Within r²SCAN+rVV10, the band of the antisymmetric deformation of CH3 bonded to N (the higher in wavenumber of 2 such; 2 modes per cell) at the reacting site after the step O-H* + O-Hf(NEtMe)3* → (O)2Hf(NEtMe)2* + HNEtMe (earlier: Hf(NEtMe)4 binds at O-H and loses NEtMe as HNEtMe) on a-SiO2 terminated by OH at an areal density of 4.1 nm⁻² (cell covering 1.5 square nanometres) (remark: such values missed their lab check in r2SCAN+rVV10; one small patch, and a learned potential made the glass; the product may have lower forms) is found to have an intensity-weighted band center in the harmonic approximation of 1502 cm-1 and a harmonic frequency of the deuterated isotopologue (D replacing H) of 1077 cm-1.

The band of the Si-Cl stretch of Cl bonded to Si (mixed with the motion of the slab's own bonds; one mode per cell) at the reacting site before the step Cl* + H* → HCl(g) (with both atoms from the first of two neighbouring top atoms that aren't dimerised (SiH-Cl and GeH-H); each site atom also has an outer H) on otherwise H-terminated Si(001)-2×1 (cell covering 2.4 square nanometres) was studied in rev-vdW-DF2, where its harmonic vibrational frequency equals 508 cm-1.